crystal & symmetry & functional & result \\
\hline
monoclinic La$_{6}$Sb$_{2}$TeSe$_{3}$ & No. 12 & r2SCAN+rVV10 & states at Fermi level with spin-orbit coupling 0.44 per eV per atom \\
rhombohedral BaAu$_{6}$Si & No. 166 & r2SCAN meta-GGA & states at Fermi level with spin-orbit coupling 0.37 per eV per atom \\
orthorhombic NbSbTe$_{4}$ & No. 36 & r2SCAN+rVV10 & states at Fermi level with spin-orbit coupling 0.23 per eV per atom \\
Pd3Hg & I4/mmm & r2SCAN meta-GGA & states at Fermi level with spin-orbit coupling 0.56 per eV per atom \\
Au2InSb & Amm2 & r2SCAN meta-GGA & states at Fermi level with spin-orbit coupling 0.37 per eV per atom \\
trigonal W$_{3}$Te$_{4}$S$_{2}$ & No. 156 & r2SCAN+rVV10 & states at Fermi level with spin-orbit coupling 0.07 per eV per atom \\
Ca6Au5Ge & Cmmm & r2SCAN meta-GGA & states at Fermi level with spin-orbit coupling 0.44 per eV per atom \\
tetragonal Sc$_{2}$MgPt$_{9}$ & No. 123 & r2SCAN meta-GGA & states at Fermi level with spin-orbit coupling 0.79 per eV per atom; cohesive energy with spin-orbit coupling 5.59 eV/atom \\
ZrAuAl2 & P4/mmm & r2SCAN meta-GGA & states at Fermi level with spin-orbit coupling 0.38 per eV per atom \\
hexagonal Zr$_{3}$NiPdAuZn$_{3}$ & No. 174 & r2SCAN meta-GGA & states at Fermi level with spin-orbit coupling 0.67 per eV per atom \\
Mg4IrCu2 & R-3m & r2SCAN meta-GGA & states at Fermi level with spin-orbit coupling 0.42 per eV per atom; cohesive energy with spin-orbit coupling 3.15 eV/atom \\
cubic BaGa$_{4}$Sn$_{12}$ & No. 204 & r2SCAN meta-GGA & states at Fermi level with spin-orbit coupling 0.47 per eV per atom \\
Y5Te5S2 & C2/m & r2SCAN+rVV10 & states at Fermi level with spin-orbit coupling 0.16 per eV per atom \\
monoclinic Co$_{2}$PtSe$_{6}$ & No. 12 & r2SCAN+rVV10 & states at Fermi level with spin-orbit coupling 0.51 per eV per atom \\
tetragonal Mg$_{2}$CuAu$_{9}$ & No. 123 & r2SCAN meta-GGA & states at Fermi level with spin-orbit coupling 0.31 per eV per atom \\
orthorhombic YbZn$_{3}$O$_{4}$ & No. 65 & r2SCAN meta-GGA & states at Fermi level with spin-orbit coupling 0.64 per eV per atom \\
KNiNpSe3 & P21/m & r2SCAN+rVV10 & states at Fermi level with spin-orbit coupling 0.30 per eV per atom \\
W3Ge & Pm-3n & r2SCAN meta-GGA & states at Fermi level with spin-orbit coupling 0.41 per eV per atom \\
AgPb2Cl6 & P42/mnm & r2SCAN+rVV10 & states at Fermi level with spin-orbit coupling 0.61 per eV per atom \\
tetragonal PdPtAu$_{6}$ & No. 123 & r2SCAN meta-GGA & states at Fermi level with spin-orbit coupling 0.39 per eV per atom \\
tetragonal Ba$_{4}$Au$_{3}$Bi & No. 139 & r2SCAN meta-GGA & states at Fermi level with spin-orbit coupling 0.65 per eV per atom \\
tetragonal Sr$_{2}$RhPt$_{3}$Sb$_{4}$ & No. 115 & r2SCAN meta-GGA & states at Fermi level with spin-orbit coupling 0.56 per eV per atom \\
tetragonal HgAl$_{2}$Po$_{4}$ & No. 82 & r2SCAN+rVV10 & states at Fermi level with spin-orbit coupling 0.002 per eV per atom \\
hexagonal ScRh$_{6}$Sn$_{4}$ & No. 187 & r2SCAN meta-GGA & states at Fermi level with spin-orbit coupling 0.39 per eV per atom \\